Calculated properties

Sn at the coincidence interface of Mo(110) with Al-terminated α-Al2O3(0001), one solute atom per 0.77 nm², matched at 11:4 surface cells, rotated by 7.1°, Al2O3 strained by 2.4% and -3.9%
functional: PBEsol
remark: the same calculation in r2SCAN missed its lab check; an idealized interface, with no sites tried inside the Al2O3; the cell's two interfaces act on each other across the thin layer
Rice-Wang strengthening energy per solute atom (positive = strengthening, negative = embrittling), solute remaining on the Mo surface: -1.88 eV

F_O defect in a-In-Ga-O (In/Ga = 1/1), O position with first-shell Ga at 1.84, 1.84 Å and In at 2.18 Å in the undefected host, E_F at the CB minimum, (1/2)F2 and (1/2)O2 as energy references
functional: HSE06 (relaxed in HSE06)
remark: a learned potential made the glass; not checked against measurements; one site in one model
formation energy at charge +1: -0.25 eV
formation energy at charge -1: 0.97 eV

TiO2:Ga,Ta (rutile, 4 Ga_Ti + 4 Ta_Ti in 8 f.u.), lowest arrangement found, stress-free, space group P-421m, the ideal rutile cell's axes a ≤ b, single domain at 0 K and fixed strain
functional: PBEsol
remark: the same calculation in r2SCAN+rVV10 missed its lab check; undoped rutile TiO2 comes out much too soft
average static permittivity ⟨ε_s⟩: 32.5
static dielectric constant ε_0 in the a direction: 36.3
static dielectric constant along b: 36.3
total (ionic + electronic) dielectric constant in the c direction: 24.8

MgO [Fm-3m], As on O's site
functional: G0W0 from r2SCAN + r2SCAN relaxation energies
remark: an unsure finite-size correction; the host's gap may be too narrow; not converged with the cell's size; not checked against measurements
ε(4+/5+) − E_v: 1.43 eV
ε(3+/4+) − E_v: 1.47 eV

BaF2(111), reaction Ba(acac)* + F* + Sn(acac)2(g) → Ba(acac)2* + SnF(acac)(g) at a top Ba atom (originally bonded to 7 F), 1.48 nm² cell
functional: rev-vdW-DF2//r2SCAN+rVV10
remark: not checked against measurements
reaction energy of ligand uptake: 0.00 eV

single Cu adatom on the W_0.75Bi_0.25 top layer of W(110)
functional: RPBE
remark: not checked against measurements; the adatom is metastable, as it's lower once it enters or rearranges the surface; the added element's arrangement is assumed
adatom migration barrier for hopping in the most favorable direction: 0.698 eV

lutetium-doped wurtzite AlN (16.7% of cation sites), film orientation (0001), -3% biaxial strain, Al40Lu8N48 simulation cell, one quasi-random structure
functional: LDA
remark: not checked against measurements
longitudinal acoustic velocity along c (open circuit): 8.52 km s⁻¹

gaseous O3, 10 Pa in 100 Pa of N2
functional: unimolecular rate theory on PBE0-D3(BJ)
remark: the same calculation in ωB97M-V missed its lab check on main-group rates
lg(k_upper / s⁻¹) at 100 °C, one-step unimolecular decomposition, sum over channels: -1.5
lg(k_upper / s⁻¹) at 200 °C, one-step unimolecular decomposition, sum over channels: 0.5
lg(k_upper / s⁻¹) at 300 °C, one-step unimolecular decomposition, sum over channels: 1.8
lg(k_upper / s⁻¹) at 400 °C, one-step unimolecular decomposition, sum over channels: 2.7
T(k_tot,upper = 0.01 s⁻¹) for one-step unimolecular decomposition: 80 °C

interstitial F in a stack with an a-HfO2 dielectric and Pt(111) top and bottom electrodes, 1.9 Å from the outermost electrode layer at interface 1, areal density 9.9×10¹³ cm⁻²
functional: r²SCAN
remark: one site in one model; only metastable here; not checked against measurements
defect formation energy for electrons exchanged with the electrode Fermi level, with respect to F2 molecules: -2.56 eV

amorphous SiO2 with 4.1 Si-CH3 groups/nm², O atom (in C5H2F6O2; bonded to C, and to Si of the surface; accepting an H bond from O) of reacted hexafluoroacetylacetone (enol) (turned into C6H5F6O2 (with CH3 from the slab, on Si)), adsorbed at an areal density of 0.69/nm²
functional: r2SCAN+rVV10
remark: one small patch, and a learned potential made the glass; other products may be lower
r(O-C): 1.42 angstrom
O–Si bond length to the surface: 1.65 angstrom
H···acceptor distance of the hydrogen bond accepted from O: 1.99 angstrom
height z (z = 0 at the top heavy atom of the adsorbate-free surface): -1.1 angstrom

dissociation of adsorbed CH2OH into HCHO* and H* on Si-terminated t-MoSi2(112) (tetragonal)
functional: harmonic transition-state theory on rev-vdW-DF2
remark: this method missed its lab check on barriers
log10 of the forward rate coefficient in s⁻¹ at 200 °C: 3.3
log10 of the forward rate coefficient in s⁻¹ at 300 °C: 4.7
log10 of the forward rate coefficient in s⁻¹ at 400 °C: 5.8
log10(k_rev/s⁻¹) at 300 °C, per site at unit coverages: -0.4

polar orthorhombic (Pca21) HfO2 with Ca on 3.12% of the cation sites and compensating vacancies on 1.56% of the O sites, clamped to the polar phase's (001) plane at +3% biaxial strain, in its own lowest orientation, one quasi-random Hf31CaO63 cell
functional: PBEsol
remark: not checked against measurements
calculated E_g (counting any defect levels): 3.73 eV

amorphous In-Ga oxide (In:Ga = 1:5), Ga atom (bonded to 5 O; 2.27 Å from the defect) at interstitial H (charge -1; as a hydroxyl; nearest metals Ga at 2.3 Å, Ga at 2.4 Å, In at 2.6 Å, Ga at 2.8 Å and Ga at 3.0 Å)
functional: HSE06 on r2SCAN geometries
remark: such values missed their lab check; a learned potential made the glass; metals trap two of the electrons, and in HSE06 such forms are almost never as stable as charge +1
NQCC C_Q for Ga-71: -31.6 MHz

fully strained (unrelaxed in-plane) epitaxial Hf layer on Ta(100), 3 atomic layers thick
functional: r2SCAN+rVV10
electron work function: 4.12 eV
minimum first-layer–substrate Ta distance: 2.96 angstrom
top-layer spin magnetic moment per atom (Hirshfeld, absolute value): 0.43 μ_B
surface d-band center vs. E_F, top layer: 1.71 eV

reaction Co(acac)3(g) + 2 SiCl4(g) + 5/2 H2(g) → CoSi2(s) + 2 CH2CO(g) + 7/2 C2H4(g) + 4 CO(g) + 8 HCl(g), acac: acetylacetonate
functional: r2SCAN+rVV10//rev-vdW-DF2
remark: this method missed its lab check, putting depositions too far uphill
electronic reaction energy ΔE_r: 17.35 eV
free energy of reaction, ΔG_r, at 200 °C and a partial pressure of 1 bar for each gas: 7.03 eV
free energy of reaction, ΔG_r, at 300 °C and a partial pressure of 1 bar for each gas: 5.10 eV
free energy of reaction, ΔG_r, at 400 °C and a partial pressure of 1 bar for each gas: 3.20 eV

HfSi [Pnma], (201) surface, outer planes as cut: Si/Si/HfSi/Hf at depths of 0.0/0.3/0.9/1.5 Å, axes: 6.9 × 3.8 × 5.2 Å
functional: optB88-vdW//rev-vdW-DF2
remark: not checked against measurements
surface formation energy (at mid-range chemical potentials): 2.20 J/m2

one W atom on suspended single-layer 1H-MoSe2 with one O substituting for Se on the upper side
functional: r2SCAN+rVV10
remark: this method missed its lab check; a lower state that displaces an atom of the sheet isn't counted
binding energy at the global-minimum site with respect to the free atom, positive if bound: 4.21 eV
adsorption energy at the most stable site relative to bulk W, negative if more stable than the bulk: 4.15 eV
energy at the most stable site relative to an adatom on the pristine sheet: -2.62 eV

cleavage of adsorbed IrO(chd) into surface-bound IrO and chd fragments on Ir(211), chd: 1,3-cyclohexadiene
functional: harmonic transition-state theory on r2SCAN+rVV10//rev-vdW-DF2
remark: the same calculation in rev-vdW-DF2 missed its lab check on barriers; DFT didn't follow the whole path
log10 of the forward rate coefficient in s⁻¹ at 200 °C: 12.0
log10 of the forward rate coefficient in s⁻¹ at 300 °C: 12.1
log10 of the forward rate coefficient in s⁻¹ at 400 °C: 12.2
log10(k_rev/s⁻¹) at 300 °C, per site at unit coverages: 1.2

clean Si0.75Ge0.25(001)-2×1, strained to the lattice of Si (−1.0%), reaction P (adatom) + Si (top layer) → P (top layer) + Si (adatom) (an adatom's exchange into the top layer), 2.36 nm² cell
functional: transition-state theory on RPBE//r2SCAN+rVV10
remark: not checked against measurements; one random arrangement of the alloy
log10(k/s⁻¹) at 400 °C: 6.1
log10(k/s⁻¹) at 600 °C: 7.8
log10(k/s⁻¹) at 800 °C: 8.9
log10(k/s⁻¹) at 1000 °C: 9.6

monoclinic HfO2 of space group P21/c with a cation-site Si fraction of 6.25%, dopants filling adjacent cation planes in sequence normal to the polar phase's b axis, fully relaxed Hf30Si2O64 supercell
functional: PBEsol
remark: not checked against measurements
smallest pseudocubic lattice constant: 5.077 angstrom
intermediate-length cell edge in the pseudocubic setting: 5.120 angstrom
long-axis lattice parameter of the pseudocubic cell: 5.308 angstrom

crystalline InGaZnO4 (R3m) at a substitutional Ti doping level of 3.1×10²¹/cm³ (In-site fraction 25%), Ga and Zn ordered into separate layers, periodic impurities in the neutral charge state, lattice vectors from r2SCAN before doping, SOC off
functional: HSE06 on r2SCAN geometries
remark: not checked against measurements; other states lie between the host-like edges
energy separation of filled and empty bands in the doped crystal at the calculated k-points: 0.537 eV

alpha-Al2O3 [R-3c], Mg on Al's site next to a vacancy of O, in its lowest form at each charge
functional: DD-r2SCAN
remark: not checked against measurements
lowest eigenvalue of the elastic dipole tensor in charge state -1, with the Fermi level at the VBM (positive for lattice expansion): -1.2 eV
intermediate principal value of the force dipole tensor (elastic dipole, positive for dilation of the crystal) in the -1 charge state, E_F at the valence band top: 7.7 eV
elastic dipole tensor, max. principal value (q = -1, E_F at VBM, > 0 for expansion): 9.4 eV

trifluoroacetylacetone (enol) adsorbed on Si(100)-(2×1), with one OH and one H on each dimer, and every OH on the same side of the row, molecular adsorption, coverage 0.85 nm⁻²
functional: r2SCAN+rVV10
remark: at best metastable, as a reacted form is lower in r2SCAN+rVV10
shortest hydrogen bond donated by surface O-H groups, H···O distance: 1.82 angstrom

gas-phase dissociative electron attachment e⁻ + InMe2(AsH3) → InMe(AsH3)⁻ + CH3
functional: ωB97M-V//ωB97X-D3(BJ)
remark: not checked against measurements
minimum energy thermochemically required for the reaction at 0 K: 1.09 eV